Simulation summary

HSE06 hybrid DFT run on AlN (aluminum nitride), aluminum-site boron paired with a nitrogen vacancy defect, total magnetization (μB): 1 for q = +2, 0 for q = +1 (remark: such energies were too low in their lab check) finished: vertical transition energy for radiative electron capture, initial charge state +2 = 2.95 eV, Franck-Condon photoionization energy for electron release from charge +1 = 5.27 eV, photon energy of vertical emission on hole capture at charge +1, if radiative = 0.32 eV, vertical optical transition energy for hole ionization at q = +2 = 2.64 eV
r2SCAN meta-GGA run on Si (silicon), gold at a substitutional site paired with interstitial carbon, total magnetization (μB): 0 for q = -1, 1 for q = -2 (remark: the same atoms are lower as another defect; the spin is unsure; may be a broken-symmetry spin state; one charge would lose its carrier to a band; such energies were too low in their lab check) finished: photon energy of vertical emission on hole capture at charge -2, if radiative = 0.77 eV
DD-r²SCAN run on monoclinic gallium oxide, gallium-site magnesium paired with a gallium vacancy defect, on Ga bonded to 4 O at 1.84 Å on average and Ga bonded to 6 O at 2.00 Å on average, magnetization 2 μB per cell at charge -2 and 1 μB per cell at charge -3, not the lowest-energy form at charge -2 (remark: the pair isn't bound at some charges; an unsure charge correction; its two charges lie on unlike sites; such values missed their lab check) finished: vertical transition energy for radiative electron capture, initial charge state -2 = 1.35 eV, Franck-Condon photoionization energy for electron release from charge -3 = 4.27 eV
HSE06 hybrid DFT run on Cu2O (cuprous oxide) (#224), oxygen-site chlorine, total magnetization (μB): 1 for q = 0, 0 for q = -1, metastable minimum for q = 0 (remark: it has rearranged away from the named sites; one charge is never the lowest (negative U); such energies were too low in their lab check) finished: vertical transition energy for radiative electron capture, initial charge state 0 = 1.10 eV, Franck-Condon photoionization energy for electron release from charge -1 = 1.59 eV, photon energy of vertical emission on hole capture at charge -1, if radiative = 0.44 eV, vertical optical transition energy for hole ionization at q = 0 = 0.93 eV
DD-r²SCAN run on 4H-SiC (P63mc), Si on C's site next to interstitial O, on the hexagonal site of C, net spin 0 μB at charge +2 and 1 μB at charge +1, in a metastable form at charge +1 (remark: one charge is never the lowest (negative U); such values missed their lab check) finished: vertical transition energy for radiative electron capture, initial charge state +2 = 0.81 eV, Franck-Condon photoionization energy for electron release from charge +1 = 3.05 eV, photon energy of vertical emission on hole capture at charge +1, if radiative = 0.46 eV, vertical optical transition energy for hole ionization at q = +2 = 2.69 eV
HSE06 hybrid DFT run on monoclinic zirconia, oxygen-site nitrogen, O site with Zr coordination number 3 and average bond distance 2.09 Å, supercell moment 1 μB for charge +4, 0 μB for charge +3, metastable atomic arrangement for charge +4 (remark: it has rearranged away from the named sites; one charge is never the lowest (negative U); the spin is unsure; such energies were too low in their lab check) finished: vertical transition energy for radiative electron capture, initial charge state +4 = 2.51 eV, Franck-Condon photoionization energy for electron release from charge +3 = 5.15 eV
DD-r²SCAN run on low quartz (silica), silicon-site germanium paired with silicon-site tin, total magnetization (μB): 0 for q = 0, 1 for q = -1 (remark: the same atoms are lower as another defect; such values missed their lab check) finished: vertical transition energy for radiative electron capture, initial charge state 0 = 0.82 eV, Franck-Condon photoionization energy for electron release from charge -1 = 4.94 eV, photon energy of vertical emission on hole capture at charge -1, if radiative = 5.64 eV, vertical optical transition energy for hole ionization at q = 0 = 9.76 eV
HISS run on rutile germanium dioxide (#136), germanium-site technetium, total magnetization (μB): 3 for q = 0, 2 for q = -1 (remark: such values missed their lab check) finished: vertical transition energy for radiative electron capture, initial charge state 0 = 0.20 eV, Franck-Condon photoionization energy for electron release from charge -1 = 1.72 eV, photon energy of vertical emission on hole capture at charge -1, if radiative = 3.32 eV, vertical optical transition energy for hole ionization at q = 0 = 4.84 eV
r2SCAN meta-GGA run on GaP (gallium phosphide), native phosphorus interstitial, total magnetization (μB): 0 for q = +1, 1 for q = 0, metastable minimum for q = 0 (remark: such energies were too low in their lab check) finished: vertical transition energy for radiative electron capture, initial charge state +1 = 0.27 eV, Franck-Condon photoionization energy for electron release from charge 0 = 1.07 eV, photon energy of vertical emission on hole capture at charge 0, if radiative = 0.78 eV, vertical optical transition energy for hole ionization at q = +1 = 1.58 eV
HSE06 hybrid DFT run on MgO (Fm-3m), Re on Mg's site, net spin 2 μB at charge +1 and 1 μB at charge 0 (remark: such energies were too low in their lab check) finished: vertical transition energy for radiative electron capture, initial charge state +1 = 0.71 eV, Franck-Condon photoionization energy for electron release from charge 0 = 3.13 eV, photon energy of vertical emission on hole capture at charge 0, if radiative = 3.41 eV, vertical optical transition energy for hole ionization at q = +1 = 5.83 eV
DD-r²SCAN run on monoclinic hafnium oxide, hafnium-site silicon paired with hafnium-site tungsten, total magnetization (μB): 1 for q = +1, 2 for q = 0, metastable minimum for q = 0 (remark: such values missed their lab check) finished: vertical transition energy for radiative electron capture, initial charge state +1 = 1.22 eV, Franck-Condon photoionization energy for electron release from charge 0 = 3.28 eV
HISS run on β-Si3N4 (P63/m), C on N's site next to a vacancy of N, on the N site with 3 Si neighbours at a mean 1.73 Å and the N site with 3 Si neighbours at a mean 1.74 Å, net spin 1 μB at charge +1 and 0 μB at charge 0, in a metastable form at charge +1 (remark: one charge is never the lowest (negative U); such values missed their lab check) finished: vertical transition energy for radiative electron capture, initial charge state +1 = 3.78 eV, Franck-Condon photoionization energy for electron release from charge 0 = 6.23 eV, photon energy of vertical emission on hole capture at charge 0, if radiative = 0.39 eV, vertical optical transition energy for hole ionization at q = +1 = 2.84 eV